Simulation summary

We ran DFT (r2SCAN) on CaSnTeO6 [#149] and found that its first-neighbor distance r(Te–O) is 1.94 angstrom, its first-neighbor distance r(Sn–O) is 2.07 angstrom and its first-neighbor distance r(Ca–O) is 2.40 angstrom.
We ran DFT (r2SCAN) on Mg2CdO3 [#9] and found that its first-neighbor distance r(Mg–O) is 1.96 angstrom and its first-neighbor distance r(Cd–O) is 2.19 angstrom.
We ran DFT (r2SCAN) on magnesium ditantalate [#150] and found that its first-neighbor distance r(Ta–O) is 1.89 angstrom and its first-neighbor distance r(Mg–O) is 2.04 angstrom.
When CuGaOS [P21/c] is calculated with DFT (r2SCAN), the first-neighbor distance r(Ga–O) is 1.85 angstrom, the first-neighbor distance r(Ga–S) is 2.20 angstrom and the first-neighbor distance r(Cu–S) is 2.28 angstrom.
When silver bismuth tungstate [#12] is calculated with DFT (r2SCAN), the first-neighbor distance r(W–O) is 1.77 angstrom, the first-neighbor distance r(Ag–O) is 2.26 angstrom and the first-neighbor distance r(Bi–O) is 2.29 angstrom.
We ran DFT (r2SCAN) on Ca6Al7O16 [I-43d] and found that its first-neighbor distance r(Al–O) is 1.73 angstrom and its first-neighbor distance r(Ca–O) is 2.37 angstrom.
We ran DFT (r2SCAN) on Cu2CdSiS4 [#121] and found that its first-neighbor distance r(Si–S) is 2.15 angstrom, its first-neighbor distance r(Cu–S) is 2.30 angstrom and its first-neighbor distance r(Cd–S) is 2.55 angstrom.
We ran r2SCAN+rVV10 on scandium oxide bromide [#59] and found that its first-neighbor distance r(Sc–O) is 2.07 angstrom and its first-neighbor distance r(Sc–Br) is 2.65 angstrom.
When MgV3O8 [#15] is calculated with r2SCAN+U, the first-neighbor distance r(V–O) is 1.62 angstrom and the first-neighbor distance r(Mg–O) is 1.98 angstrom.
When Li3RuO4 [P2/c] is calculated with DFT (r2SCAN), the first-neighbor distance r(Ru–O) is 1.87 angstrom and the first-neighbor distance r(Li–O) is 2.03 angstrom.
When MgZnS2 [Pmc21] is calculated with DFT (r2SCAN), the first-neighbor distance r(Zn–S) is 2.34 angstrom and the first-neighbor distance r(Mg–S) is 2.43 angstrom.
When V2O3F [#74] is calculated with r2SCAN+U, the first-neighbor distance r(V–O) is 1.76 angstrom and the first-neighbor distance r(V–F) is 2.02 angstrom.